[r²SCAN] InNbO₄ in Cmmm, orthorhombic: calculated smallest direct gap = 2.531 eV
[PBE+D3(BJ)] BiAs₃Se₂Te₄ in R3m, rhombohedral: formation energy from the elements = -0.1 eV atom⁻¹